First-principles data

At the DFT-r2SCAN level, W4Te3SSe4 (space group Pm) (remark: doubtful: it includes the strain energy of another functional's geometry) shows an energy of mixing from WSSe and WTeSe in the Pm structure of -2.854 meV/atom.